r²SCAN+rVV10 gives La3BiO7 (space group Cmcm) a density ρ of 7.03 g/cc, an E_hull (compound itself excluded from the hull) of -65 meV/atom and a cohesive energy Ec of 6.18 eV per atom.

DFT-r2SCAN gives BaIn5 (space group P6/mmm) a spread of SC gap Δ(k) over the FS, r2SCAN of 23 %, a clean-limit coherence length (r2SCAN) of 96 nm, an intrinsic London penetration depth calculated with r²SCAN of 52 nm, a r2SCAN-calculated λ × mean-squared phonon energy of 64 meV² and a r2SCAN logarithmically averaged phonon energy ħω_log of 5.9 meV.

DFT-r2SCAN gives the (110) GdRhTe surface (space group F-43m) an E_surf of 0.9 J m-2.

r²SCAN+rVV10 predicts that the (011) surface of mercury(II) chromate (HgCrO4) (space group Cmcm) (no spin) has an E_surf of 0.4 J m-2.

r²SCAN+U predicts that Mn3MoO6 (space group R-3) has an average volume per atom of 12 A^3/atom.

DFT-r2SCAN gives BaNb4O6 (space group P4/mmm) an E_form of -2.7 eV per atom.

r²SCAN+U gives Mo2O3 (space group R-3c) a mean free path at which the normalized cumulative κph reaches 0.5 at 300 K in r²SCAN+U BTE calculations of 101.7 nm, a relative weight of four-phonon processes in the scattering of heat-conducting phonons at 300 K (r2SCAN+U Boltzmann transport) of 2.3 % and a gain in phonon thermal conductivity at 300 K with a single isotope per element (r2SCAN with a Hubbard U) of 4.5 %.

DFT-r2SCAN gives SrCaLaBiO6 (space group Pc) an average volume per atom of 15 A^3/atom.

r²SCAN+rVV10 gives the (101) Ta3NbB surface (space group Cmcm) an electron work function of 4.7 eV.

DFT-r2SCAN predicts that Zr4In5 (space group I4/mmm) has an average volume per atom of 22 A^3/atom.

r²SCAN+rVV10 predicts that the (121) surface of thulium cobaltite (TmCoO3) (space group Pnma) (no spin) (remark: 4f levels left out) has an ionisation energy of 5.7 eV.

DFT-r2SCAN predicts that CaV4S8 (space group Cm) has a TDDFT absorption depth at 30.4 nm of 60.6 nm, a TDDFT absorption depth at 58.4 nm of 12.5 nm, a TDDFT reflectance at 30.4 nm of 0.21 % and a TDDFT reflectance at 58.4 nm of 14.0 %.